Calculations on an ordered monolayer of the phosphonic acid C10H6F17O3P (R-PO(OH)2 → RPO3H* + ½ H2, R = 1H,1H,2H,2H-perfluorodecyl) on bare TiN(100) with r²SCAN+rVV10 on rev-vdW-DF2 geometries (remark: not checked against measurements; a small difference, which magnifies errors) yield a ΔE per added molecule (2.80 → 3.20 molecules/nm², ΔE < 0 favorable) of -6.5 eV and a ΔE per added molecule (3.20 → 3.74 molecules/nm², ΔE < 0 favorable) of -3.3 eV.

With ωB97M-V//r²SCAN+rVV10, we obtain for an inhibitor layer of benzaldehyde (bound by benzaldehyde + H* → C7H7O*) on amorphous SiO2 surface with an OH density of 4.1 nm⁻² (1.45 nm² cell) (remark: r2SCAN+rVV10 missed its lab check on layers' densities and losses; one patch of a glass that a learned potential made; the slab has a lower form; this layer may not form) a reaction energy per newly adsorbed molecule as the surface density rises from 0 to 0.7 molecules/nm² of -1.03 eV, a reaction energy per newly adsorbed molecule as the surface density rises from 0.7 to 1.4 molecules/nm² of -0.57 eV, a reaction energy per newly adsorbed molecule as the surface density rises from 1.4 to 2.1 molecules/nm² of -0.56 eV, a reaction energy per newly adsorbed molecule as the surface density rises from 2.1 to 2.8 molecules/nm² of -0.82 eV, a reaction energy per newly adsorbed molecule as the surface density rises from 2.8 to 3.4 molecules/nm² of -0.62 eV and a reaction energy per newly adsorbed molecule as the surface density rises from 3.4 to 4.1 molecules/nm² of 0.34 eV.